DFT results

## ordered HgS0.4Se0.6 (R3m)
M08-HX results
theoretical VBM–CBM gap: 2.18 eV